Computed values

When a platinum atom occupying a copper lattice site in NiAs-type SnCu (1 in 16) is calculated with HSE, the substitution energy E_sub is -1.5 eV.
When a cadmium atom occupying an indium lattice site in Cu5In [P-62m] (1 in 6) is calculated with PET-OMAD-S (machine-learned potential), the substitution energy E_sub is 0.2 eV.